According to HSE06, RbSm₂CuSe₄ (space group No. 63) (remark: 4f levels left out) has a computed band gap of 1.6 eV.

At the r2SCAN level, Na₄ScNp₃S₈ (space group No. 166) shows a site moments (Sc) of 0.07 μB and a site moments (Np) of 3.62 μB.

At the r2SCAN level, AgNbF₆ (space group No. 148) shows an elastic constant (C11) of 18.2 GPa, an elastic constant (C12) of 3.6 GPa, an elastic constant (C13) of 10.4 GPa, an elastic constant (C33) of 18.8 GPa, an elastic constant (C44) of 11.1 GPa and an elastic constant (C14) of -5.9 GPa.

At the r2SCAN level, Zr(SeO4)2 (space group Pnma) shows an energy above hull of 31 meV/atom, a cohesive energy of 4.48 eV/atom and a density of 4.32 g/cm³.

At the r2SCAN level, CoPd (space group No. 65) shows a reflectance (450 nm) of 60 %, a reflectance (550 nm) of 62 %, a reflectance (633 nm) of 62 % and a reflectance (650 nm) of 63 %.

According to r2SCAN, Co₂Rh₂IrPt₂ (space group No. 12) has a volume of 14 Å³ per atom.

At the r²SCAN+rVV10 level, SrCdInBr₅ (space group No. 15) shows a field gradient Vzz (Sr) of -4.08 ×10²¹ V/m², a field gradient's asymmetry (Sr) of 0.15, a quadrupole coupling size (Sr) of 30.1 MHz, a highest NQR line (Sr) of 5.01 MHz, a field gradient Vzz (Cd) of -3.75 ×10²¹ V/m² and a field gradient's asymmetry (Cd) of 0.30.

At the r2SCAN level, LaY2In9 (space group P4/mmm) (remark: metallic, and in good metals electrons carry most of the heat) shows a bulk over shear modulus of 1.99, a longitudinal sound speed of 3.64 km/s, a transverse sound speed of 2.00 km/s, a mean sound speed of 2.23 km/s, a Debye temperature of 226 K and a minimum lattice thermal conductivity of 0.49 W/(m K).